{"compound": "Ce2 Co15 Ga2", "space_group": "R-3m", "system": "(10-11) slab", "method": "r2SCAN", "surface energy per unit area [J m⁻²]": 2.02}
{"compound": "CaCu9Ga2", "space_group": "I41/amd", "system": "compare: mixture", "method": "LDA against the same mixture relaxed again", "E(compound) − E(competing-phase mixture) in DFT-LDA [meV per atom]": 22}
{"compound": "La3BiO7", "space_group": "Cmcm", "system": "O vacancy", "method": "the study of a defect (r²SCAN, against HSE06's band edges)", "defect formation energy for a midgap Fermi level, minimized over the allowed atomic chemical potentials [eV]": 0.53}
{"compound": "DyPoBr", "space_group": "Pmmn", "method": "HSE06", "remark": "4f levels left out", "theoretical VBM–CBM gap [eV]": 1.41}
{"compound": "As1 K1 Zn1", "space_group": "P63/mmc", "system": "(11-24) slab", "method": "r2SCAN", "surface energy per unit area [J m⁻²]": 0.47}
{"compound": "InGa15Ge8S8", "space_group": "C2", "system": "(201) surface", "method": "r2SCAN", "surface energy per unit area [J m⁻²]": 0.71}
{"compound": "ordered Mg0.4375Hg0.0625Zn0.5SiAs2", "space_group": "I-4", "method": "r²SCANh", "theoretical VBM–CBM gap [eV]": 1.91}
{"compound": "wurtzite indium phosphide", "space_group": "P63mc", "method": "r2SCAN", "remark": "no self-trapped carrier was found", "self-trapping energy for holes [eV]": 0.00}
{"compound": "Sc4AsSe4", "space_group": "I4/m", "method": "r2SCAN", "theoretical VBM–CBM gap [eV]": 0.00}
{"compound": "Ca1 La1 Mg1 O6 Ta1", "space_group": "Pc", "system": "(10-1) slab, against: GaAs", "method": "r²SCAN+rVV10", "semilocal ionisation potential IP = E_vac − E_V [eV]": 6.59, "electron affinity at the semilocal level [eV]": 1.89}
{"compound": "Lu3Pd2Ga9", "space_group": "Immm", "method": "r²SCAN+rVV10", "bulk elastic modulus [GPa]": 108}
{"compound": "Al3 Pa2 Pt1", "space_group": "P63/mmc", "method": "r2SCAN", "calculated density [g/cm³]": 10.81, "formation energy ΔE_cp relative to the most competing phases [meV per atom]": -23, "E_coh [eV atom⁻¹]": 5.54, "DOS at the Fermi level [per eV per atom]": 0.93}